−1% strained Rh/Ir(111)
functional: PBE
d-band center ε_d: -2.05 eV
min. ΔE_ex with the 2nd layer: -0.03 eV
height of OH above the scaling line: -0.06 eV
ORR overpotential: 1.36 V

BaLa2Al2Si2 (space group Imm2)
functional: r²SCAN
volume per atom: 27.5 A^3/atom

LaNiIn4 (space group Cmcm), (110) surface, no spin
functional: r²SCAN
work function φ: 3.59 eV

SiO2: α-quartz with 2 C, 1 N and 1 H added, and 2 Si removed, structure fa42a1
functional: PBEsol
E − E_initial: 1.27 eV

Pd₈P(1 1 1) (space group I4/mmm)
functional: r²SCAN
remark: perhaps lowered by a distortion
surface energy: 1.17 J/m2

CeThO4 (space group P4/mmm)
functional: r²SCAN+rVV10
net spin moment: 0.00 μB per atom

Ga₂BaO₄ (space group P6₃22)
functional: r²SCAN
volume per atom: 15.9 A^3/atom

AsPSe₃ (space group P2₁/c)
functional: r²SCAN+rVV10
volume per atom: 25.7 A^3/atom

NaLiMoO4 (space group P4122)
functional: G0W0 with the Bethe-Salpeter equation (from r²SCAN)
calculated G0W0+BSE optical gap: 4.61 eV
G0W0-BSE energy of the first direct exciton: 4.61 eV
calculated electron–hole binding energy counted in the optical gap E_opt: 2.45 eV

ZnAgF₅ (space group P1̄)
functional: r²SCAN+rVV10
crystal density: 4.83 g cm⁻³
energy relative to competing phases: 14 meV atom⁻¹
E_coh: 3.12 eV per atom

Al₄ThC₄ (space group I4/m)
functional: HSE
calculated E_g: 0.41 eV

Zn in AlN
functional: HSE06 level and multiphonon plus radiative capture, with detailed balance
DLTS T_max: 406 K